Simulation summary

## tetragonal Cu2AgSbS4 in I-42m, #121
r2SCAN meta-GGA results
formation energy: -0.26 eV/atom

## tetragonal BeMgSi2Sb4 in I-4, #82
r2SCAN's bands fitted to HSE06's (with spin-orbit coupling) results
band gap of the bands used, in HSE06 with spin-orbit coupling: 0.96 eV

## orthorhombic AlCa5 in Pnma, #62
r2SCAN meta-GGA results
formation energy: -0.07 eV/atom

## rhombohedral BiSmTe3 in R3m, #160
r2SCAN+D4 results
remark: 4f moments left out
magnetic moment: 0.00 μB/atom